{"compound": "near-interface oxygen vacancy in a-Y2O3/a-SiO2", "system": "site with 2 Si and 1 Y neighbors in amorphous SiO2, 0.2 Å away from interface 1", "method": "HSE", "remark": "one site in one model; a metastable level; this method missed its lab check", "vertical trap level E_T − E_V(a-Y2O3) for charge +1 → 0 [eV]": 2.56, "relaxation energy after the vertical transition from charge +1 to 0 [eV]": 1.96, "total mass-weighted displacement, +1/0 [amu^½ Å]": 2.9}